Computed values

Compound & Case & Method & Remark & Zn 2p XPS binding energy shift vs. the mean over Zn atoms in the defect-free film [eV] \\
\hline
In-Ga-Zn oxide (amorphous, 2:1:3 metal atomic ratio) & Zn atom (neighbours O at 1.98, 2.04, 2.05 and 2.07 Å; nearest metal Ga at 2.86 Å; 2.27 Å from the defect) at an O vacancy (charge +2; the missing O was bonded to 1 In, 1 Ga and 2 Zn; nearest metals Zn at 2.1 Å, Zn at 2.3 Å, In at 2.4 Å, Ga at 2.4 Å and Zn at 3.3 Å) & LAK ΔSCF on r²SCAN geometries & not checked against measurements; a learned potential made the glass; without the cell's charged background, about 0.2 eV higher per unit of positive charge & 0.65 \\
amorphous Ga-Zn-O with Ga:Zn = 1:5 & Zn atom (neighbours O at 1.92, 1.97 and 2.01 Å; H at 1.63 Å; nearest metal Zn at 2.93 Å; 1.63 Å from the defect) at an O vacancy holding one H (charge -1; as H on metal; the missing O was bonded to 4 Zn; nearest metals Zn at 1.9 Å, Zn at 2.0 Å, Zn at 2.1 Å, Zn at 2.2 Å and Zn at 3.4 Å) & HSE06 ΔSCF on r²SCAN geometries & not checked against measurements; a learned potential made the glass; it may ionize in a larger cell; metals trap two of the electrons, and in HSE06 such forms are almost never as stable as charge +1; without the cell's charged background, about 0.2 eV higher per unit of positive charge & -0.27 \\
amorphous In-Zn-O with In:Zn = 1:3 & Zn atom (with a share of the trapped electrons; neighbours O at 1.97, 2.19 and 2.20 Å; nearest metal Zn at 2.45 Å; 2.84 Å from the defect) at interstitial H (charge -1; as a hydroxyl; nearest metals Zn at 2.5 Å, Zn at 2.6 Å, Zn at 2.7 Å, Zn at 2.7 Å and Zn at 2.8 Å) & HSE06 ΔSCF on r²SCAN geometries & not checked against measurements; a learned potential made the glass; it may ionize in a larger cell; metals trap two of the electrons, and in HSE06 such forms are almost never as stable as charge +1; includes a lasting rearrangement of the glass; without the cell's charged background, about 0.2 eV higher per unit of positive charge & 0.37 \\
amorphous Ga-Zn-O with Ga:Zn = 1:2 & Zn atom (with a share of the trapped electrons; neighbours O at 2.01 and 2.05 Å; nearest metal Zn at 2.43 Å; 2.66 Å from the defect) at interstitial H (charge -1; as a hydroxyl; nearest metals Ga at 2.5 Å, Zn at 2.6 Å, Ga at 2.7 Å, Zn at 2.7 Å and Zn at 2.7 Å) & HSE06 ΔSCF on r²SCAN geometries & not checked against measurements; a learned potential made the glass; metals trap two of the electrons, and in HSE06 such forms are almost never as stable as charge +1; without the cell's charged background, about 0.2 eV higher per unit of positive charge & -0.30 \\